{"formula": "PrCuPb", "sg": "P63/mmc", "xc": "DFT (r2SCAN)", "closest Cu–Pb contact distance [Å]": 2.67, "closest Pr–Cu contact distance [Å]": 3.35}